| Crystal | System | Functional | Remark | Decadic logarithm of the reactive sticking coefficient at 300 °C in the absence of blocking by the layer |
|---|---|---|---|---|
| surface reaction Al(CH3)3_ads → Al(CH3)2_ads + CH3_ads on Mo(110) with a F precoverage of 7.1 × 10¹⁴ atoms/cm² | periodic surface cell of 1.12 square nanometres | harmonic transition-state theory on RPBE//rev-vdW-DF2 | the layer rearranges into a higher form than its reference, and a lower one may exist; no saddle, as the path falls straight to the products; may be too fast, as any rise to the separated fragments isn't counted | -9.0 |
| N2H4* dissociation to 2 NH2* on the Ru(0001) surface covered with 9.8 NH per nm² | periodic surface cell of 1.02 square nanometres | harmonic transition-state theory on r2SCAN+rVV10//rev-vdW-DF2 | the same calculation in rev-vdW-DF2 missed its lab check on clean surfaces' barriers; the barrier may be too high, as the path starts above the reactants' lowest state; the layer rearranges into a higher form than its reference, and a lower one may exist; any barrier to entering the layer is left out | -1.2 |